Simulation summary

FeSn (iron monostannide), (10-11) slab, thickness t ≈ 8 Å
functional: DFT-LDA
net moment: 1.0 μB per atom

tetragonal ZrNbNi2Ge4 (P4mm)
functional: DFT (PBEsol)
net moment: 0.0 μB per atom

MoNiB2, (001) slab, film thickness ~13 Å, plane indexed on the ordered lattice, Co replacing the outermost Ni atoms
functional: HSE06 hybrid DFT
net moment: 0.1 μB per atom

rhombohedral Fe4CoAl2 (R-3m)
functional: HSE06 hybrid DFT
net moment: 1.7 μB per atom

RbRuF6 (rubidium hexafluororuthenate(V)), (11-20) slab, thickness t ≈ 8 Å
functional: r2SCAN meta-GGA
net moment: 0.4 μB per atom

trigonal MoZnInF6 (P312)
functional: r²SCAN+rVV10
net moment: 0.3 μB per atom

tetragonal Tl2MnSiSe4 (I-42m)
functional: HISS
remark: not the ground state
net moment: 0.6 μB per atom

tetragonal USiSe (I4/mmm)
functional: HSE06 hybrid DFT
net moment: 0.7 μB per atom

Fe2Ir (Cmcm), (001) surface, 4.0 Å film
functional: DFT (PBEsol)
remark: not the ground state
net moment: 1.8 μB per atom

monoclinic Hf2VS4Te2 (C2/m)
functional: r²SCAN+D3(BJ)
net moment: 0.2 μB per atom

UAsS (I4/mmm), (100) surface, 7.6 Å film
functional: r2SCAN meta-GGA
net moment: 0.8 μB per atom

tetragonal Pt3Ni (I4/mmm)
functional: r2SCAN meta-GGA
net moment: 0.5 μB per atom

orthorhombic Nb2TiVO8 (Cmmm)
functional: MS0
net moment: 0.2 μB per atom

tetragonal HfVAu4 (P4/mmm), (101) face, 12.8 Å thick
functional: DFT-LDA
net moment: 0.4 μB per atom

cubic Mn3BeSe4 (P-43m)
functional: r2SCAN meta-GGA
remark: not the ground state
net moment: 1.9 μB per atom

tetragonal Tl2MnBr4Cl2 (I4/mmm)
functional: HSE06 hybrid DFT
net moment: 0.3 μB per atom